Computed values

C5Cl3BrOS [P2_1/c] | r2SCAN+D3(BJ) | calculated smallest direct gap 2.962 eV
Pd2Si5GeP4 [P1], uniaxial strain ∥ [010]: -1.5% | PBEsol0 | calculated smallest direct gap 1.878 eV
BiSb3P4Se4 [P1] | B3PW91 | calculated smallest direct gap 1.629 eV
Sn2ZnCdTe4 [P3m1], +2% equibiaxial strain in (0001), other strain components zero | HSE | calculated smallest direct gap 0.747 eV
BSiSbN4 [R3] | DFT-LDA | calculated smallest direct gap 2.734 eV
Cd2HfZrN4 [P2/m], fixed Mg2HfZrN4 cell | HSE | calculated smallest direct gap 3.243 eV | shear modulus (Hill average) 127.6 GPa | Young's modulus (Hill average) 337.5 GPa | Poisson's ratio (Hill average) 0.322 | longitudinal speed of sound in a polycrystal 6.930 km/s | transverse speed of sound in a polycrystal 3.550 km/s
Pb2CaB6O12 [R-3], -1.5% biaxial strain in the (0001) plane | revM11 | calculated smallest direct gap 10.75 eV
MgCd6S7 [R3m] | r²SCAN | calculated smallest direct gap 1.748 eV